First-principles data

| formula | symmetry | functional | result | measured |
|---|---|---|---|---|
| In3SnO6 | R-3 | r2SCAN+rVV10 | theoretical density 6.78 g/cm^3; E_hull (compound itself excluded from the hull) 48 meV atom⁻¹; atomization energy per atom 4.67 eV/atom | - |
| Nb2Cr2C3 | C2/m | r2SCAN meta-GGA | theoretical density 6.95 g/cm^3; E_hull (compound itself excluded from the hull) -6 meV atom⁻¹; atomization energy per atom 6.47 eV/atom; DOS(EF) 0.30 per eV per atom | - |
| CaBi | P6_3/mmc | rev-vdW-DF2 | theoretical density 6.16 g/cm^3; E_hull (compound itself excluded from the hull) 15 meV atom⁻¹; DOS(EF) 0.11 per eV per atom | - |
| HgZn5Se3S3 | Pmm2 | r2SCAN meta-GGA | theoretical density 5.41 g/cm^3; E_hull (compound itself excluded from the hull) 30 meV atom⁻¹; atomization energy per atom 2.81 eV/atom | - |
| AlTaN2 | P63/mmc | r2SCAN meta-GGA | theoretical density 10.40 g/cm^3; E_hull (compound itself excluded from the hull) 114 meV atom⁻¹; atomization energy per atom 6.66 eV/atom | - |
| Ni3GeO8 | R-3m | r2SCAN meta-GGA | theoretical density 5.09 g/cm^3; E_hull (compound itself excluded from the hull) 64 meV atom⁻¹; atomization energy per atom 4.44 eV/atom | - |
| CsLaSiO4 | P212121 | r2SCAN meta-GGA | theoretical density 5.34 g/cm^3; E_hull (compound itself excluded from the hull) 61 meV atom⁻¹; atomization energy per atom 6.03 eV/atom | - |
| In4S5 | R-3m | r2SCAN meta-GGA | theoretical density 5.02 g/cm^3; E_hull (compound itself excluded from the hull) 84 meV atom⁻¹; atomization energy per atom 3.36 eV/atom; DOS(EF) 0.21 per eV per atom | - |
| TaNbNi6 | Pmm2 | r2SCAN meta-GGA | theoretical density 10.82 g/cm^3; E_hull (compound itself excluded from the hull) 2 meV atom⁻¹; atomization energy per atom 5.60 eV/atom; DOS(EF) 0.61 per eV per atom | - |
| TaVMoSi6 | P2 | r2SCAN meta-GGA | theoretical density 6.81 g/cm^3; E_hull (compound itself excluded from the hull) 31 meV atom⁻¹; atomization energy per atom 5.56 eV/atom; DOS(EF) 0.36 per eV per atom | - |
| Sc2InC | P6_3/mmc | r2SCAN meta-GGA | theoretical density 4.85 g/cm^3; atomization energy per atom 5.20 eV/atom; DOS(EF) 0.26 per eV per atom | - |
| Sc2ZnB6 | Pbam | r2SCAN meta-GGA | theoretical density 4.23 g/cm^3; E_hull (compound itself excluded from the hull) 30 meV atom⁻¹; atomization energy per atom 5.76 eV/atom; DOS(EF) 0.19 per eV per atom | - |
| ZnGaAlO4 | Imma | r2SCAN meta-GGA | theoretical density 5.44 g/cm^3; E_hull (compound itself excluded from the hull) 8 meV atom⁻¹; atomization energy per atom 5.20 eV/atom | - |
| V6CoGa | F4_132 | r2SCAN meta-GGA | theoretical density 7.02 g/cm^3; E_hull (compound itself excluded from the hull) 40 meV atom⁻¹; atomization energy per atom 4.63 eV/atom; DOS(EF) 1.22 per eV per atom | - |
| HfP2O6 | Pa-3 | r2SCAN meta-GGA | theoretical density 4.11 g/cm^3; E_hull (compound itself excluded from the hull) 31 meV atom⁻¹; atomization energy per atom 6.15 eV/atom | - |
| CsCl-type CaHg | Pm-3m | r2SCAN+rVV10 | theoretical density 7.71 g/cm^3; E_hull (compound itself excluded from the hull) -79 meV atom⁻¹; atomization energy per atom 2.09 eV/atom; DOS(EF) 0.53 per eV per atom | - |
| Ca2LaGeN | P4/mbm | r2SCAN meta-GGA | theoretical density 4.41 g/cm^3; E_hull (compound itself excluded from the hull) -37 meV atom⁻¹; atomization energy per atom 4.44 eV/atom; DOS(EF) 0.02 per eV per atom | - |
| Y5Bi4S | R-3m | DFT (PBEsol) | theoretical density 7.74 g/cm^3; E_hull (compound itself excluded from the hull) 46 meV atom⁻¹; DOS(EF) 0.27 per eV per atom | - |
| ScZrN2 | P4/nmm | r2SCAN meta-GGA | theoretical density 5.82 g/cm^3; E_hull (compound itself excluded from the hull) 13 meV atom⁻¹; atomization energy per atom 6.91 eV/atom; DOS(EF) 0.22 per eV per atom | - |
| K2NaAgAl4S8 | P2_12_12_1 | r2SCAN+rVV10 | theoretical density 2.64 g/cm^3; E_hull (compound itself excluded from the hull) 27 meV atom⁻¹; atomization energy per atom 4.18 eV/atom | - |
| B2 CuZn | - | r2SCAN+rVV10 | theoretical density 8.72 g/cm^3; E_hull (compound itself excluded from the hull) 2 meV atom⁻¹; atomization energy per atom 3.02 eV/atom; DOS(EF) 0.23 per eV per atom | density = 8.32 g/cm³ (zhanghengite, calculated from X-ray cell) |
| alpha-rhodium sesquioxide | - | r2SCAN meta-GGA | theoretical density 7.96 g/cm^3; E_hull (compound itself excluded from the hull) 7 meV atom⁻¹; atomization energy per atom 4.75 eV/atom | density = 8.2 g/cm³ (rhombohedral) |
| Ba2SnSbO6 | P4/mmm | r2SCAN+rVV10 | theoretical density 6.95 g/cm^3; E_hull (compound itself excluded from the hull) 39 meV atom⁻¹; atomization energy per atom 5.18 eV/atom; DOS(EF) 0.05 per eV per atom | - |
| Na2TaWO6 | R32 | r2SCAN meta-GGA | theoretical density 7.21 g/cm^3; E_hull (compound itself excluded from the hull) 14 meV atom⁻¹; atomization energy per atom 6.09 eV/atom; DOS(EF) 0.17 per eV per atom | - |